First-principles data

Task: estimate the r2SCAN result for Ag₂CuSn in F4̄3m, No. 216.
Answer: electrons per atom (filled shells, Sn 5p) 3.4 and band centre from the Fermi level (filled shells, Sn 5p) -3.58 eV

Q: What does r2SCAN give for Sc₅Ru₄Sn in P4/mmm, No. 123?
A: The electrons per atom (filled shells, Sn 5p) is 3.0 and the band centre from the Fermi level (filled shells, Sn 5p) is -3.07 eV.